With r2SCAN, we obtain for hexagonal Fe7B3 in P63mc a V/N of 10 A^3/atom.

With r²SCAN+rVV10, we obtain for orthorhombic Ca2HgAs2 in Cmc21 a V/N of 25 A^3/atom.